trigonal VTa<sub>2</sub>Ba<sub>3</sub>O<sub>9</sub>(01-11) surface (P-3m1), terminated by Ta<sub>2</sub>VO<sub>6</sub> over Ba<sub>3</sub>O<sub>3</sub>, from the bulk band edges
functional: HSE06
remark: The ionisation energy lies outside the usual range, so it may be wrong
ionization energy: 4.0 eV

Ba<sub>2</sub>Ir<sub>0.733</sub>Sn<sub>0.267</sub>O<sub>4</sub> (I4/mmm), random alloy
functional: r²SCAN
mixing energy: -0.6 meV per atom
interaction parameter of mixing Ω<sub>mix</sub>: -0.022 eV per shared site
net spin magnetization: 0.10 μB per atom
crystal density: 7.74 g/cm^3
unit-cell volume increase over the Vegard value: 0.1 %

tetragonal CuBaSeF (P4/nmm), Cu-on-Ba antisite defect (Cu<sub>Ba</sub>), in the growth that favours it most
functional: r2SCAN with HSE06 band edges
energy of defect formation with the Fermi level at the gap centre: 1.57 eV

cubic perovskite TiSrO<sub>3</sub>, Zr dopant on a Sr site (Zr<sub>Sr</sub>), in the growth that favours it most
functional: r2SCAN with HSE06 band edges
remark: further charges may be stable; The perfect crystal gains by a distortion that a defect or a carrier set off in another calculation, so it is probably unstable at 0 K, and these numbers are for the undistorted form
energy of defect formation with the Fermi level at the gap centre: -2.02 eV

GaAl2Sb3 (Cc), interstitial Sb
functional: r2SCAN+rVV10 with HSE06 band edges
E<sub>ZPL</sub> (electron capture, initial charge 0): 0.97 eV
reorganization energy for electron capture by the q = 0 defect: 0.28 eV
luminescence band maximum for radiative capture of an electron by the defect with charge 0: 0.69 eV
FWHM at 300 K of the luminescence from electron capture by a centre of charge 0: 0.29 eV

scheelite-type KIO<sub>4</sub>, Ca dopant on a K site (Ca<sub>K</sub>), in equilibrium with the phases into which the crystal would decompose
functional: r2SCAN with HSE06 band edges
remark: further charges may be stable
formation energy at the VBM for charge state +1: -2.21 eV

monoclinic ZrHfO<sub>4</sub> (Pc), O self-interstitial (O<sub>i</sub>), an ordered alloy
functional: PBE0
charge-state transition level (0/2-) referenced to the VBM: 2.70 eV

trigonal In<sub>2</sub>Bi<sub>4</sub>S<sub>9</sub> (P-3c1), Pb dopant on a Bi site (Pb<sub>Bi</sub>), site 4d at 1/3 2/3 0.02
functional: HSE06
acceptor ionization energy (0/-): 0.00 eV
charge-state transition level (0/-) under the CBM: 1.26 eV

C-type Tm<sub>2</sub>O<sub>3</sub>(111) surface, terminated by 3 O over 3 O and 3 O, from the bulk band edges
functional: r²SCAN
remark: 4f levels left out
E<sub>vac</sub> − E<sub>CBM</sub>: 1.8 eV

monoclinic TiSmO<sub>3</sub>Cl(001) surface (C2/m), terminated by Cl over Sm
functional: r²SCAN
outward relaxation of surface Cl atoms relative to the slab center: 0.19 angstrom

D022 Pd<sub>3</sub>Ta, neutral vacancy on the Pd sublattice (V<sub>Pd</sub>), site 2b at 0 0 0.5, Pd-rich
functional: r²SCAN
E<sub>f</sub>: 1.9 eV

2H-BaNiO3 (P63/mmc), (10-10) surface, ending in Ba over O
functional: r2SCAN+U
occupied surface-state energy referenced to the valence band top: 0.16 eV
mean in-plane tensile surface stress: 1.3 N/m

hexagonal Sn<sub>5</sub>Ir<sub>6</sub>B<sub>2</sub> (P-62m), neutral vacancy on the Sn sublattice (V<sub>Sn</sub>), site 3g at 0.6 0 0.5, Sn-rich
functional: r²SCAN
formation energy without structural relaxation: 2.17 eV
ΔM<sub>tot</sub>: 0.0 μ_B

orthorhombic CaB<sub>4</sub>S<sub>7</sub> (Pmn2<sub>1</sub>), Ca self-interstitial (Ca<sub>i</sub>), in the growth that favours it most
functional: r2SCAN with HSE06 band edges
energy of defect formation with the Fermi level at the gap centre: 4.91 eV

monoclinic HfO<sub>2</sub>, S–C complex (S<sub>O</sub>–C<sub>O</sub>)
functional: HSE06
remark: a level of C_O–S_O may be missing
metastable charge-state transition level (3+/2+) referenced to the VBM: 2.12 eV
metastable charge-state transition level (3+/2+) under the CBM: 3.57 eV
metastable acceptor ionization energy (0/-): 4.25 eV
metastable charge-state transition level (0/-) under the CBM: 1.43 eV
metastable charge-state transition level (-/2-) referenced to the VBM: 3.41 eV
metastable charge-state transition level (-/2-) under the CBM: 2.28 eV

zincblende GaAs, As–As complex (As<sub>Ga</sub>–As<sub>Ga</sub>)
functional: HSE06
remark: the host may rearrange around As_Ga–As_Ga(0); shallow levels aren't counted
lowest stable charge state: 0 e

tetragonal GaPd<sub>3</sub>Ca<sub>2</sub>Si<sub>4</sub>(001) surface (P-4m2), terminated by half a plane of Ca over Pd
functional: r²SCAN
workfunction: 2.5 eV

orthorhombic Ba<sub>2</sub>BN<sub>2</sub>F (Pnma), vacancy on the B sublattice (V<sub>B</sub>), in the growth that favours it most
functional: r2SCAN with HSE06 band edges
formation energy at the VBM for charge state +3: -2.34 eV
formation energy at the VBM for charge state +2: -2.21 eV
formation energy at the VBM for charge state +1: -1.17 eV
formation energy at the VBM for charge state 0: 1.20 eV
formation energy at the VBM for charge state -1: 3.78 eV
formation energy at the VBM for charge state -2: 7.33 eV

orthorhombic InS (Pnnm)
functional: r²SCAN
minimum indium–sulfur bond distance d<sub>min</sub>: 2.53 angstrom

orthorhombic MoBaOF<sub>4</sub>(001) surface (Pbcm), terminated by half a plane of O over F
functional: r2SCAN+U
mean in-plane tensile surface stress: 0.1 N/m

monoclinic Al<sub>2</sub>Ag<sub>2</sub>Te<sub>3</sub>Se (C2), vacancy on the Te sublattice (V<sub>Te</sub>), site 2a at 0 0.71 0
functional: r2SCAN+rVV10 with HSE06 band edges
300 K emission peak width (FWHM) for capture of a VBM hole by the -1 charge state: 0.23 eV

epsilon-Bi2O3 (Pccn), (110) surface, ending in BiO over BiO and 2 O
functional: r²SCAN
mean in-plane tensile surface stress: 0.0 N/m

hexagonal GaCoZr(10-10) surface (P-62m), terminated by Ga over Co
functional: r²SCAN
workfunction: 4.6 eV

δ-GaSe (P6<sub>3</sub>mc), N dopant on a Se site (N<sub>Se</sub>), site 2b at 1/3 2/3 0.61, in the growth that favours it most
functional: r2SCAN+rVV10 with HSE06 band edges
formation energy at the VBM for charge state 0: 2.31 eV
formation energy at the VBM for charge state -1: 2.44 eV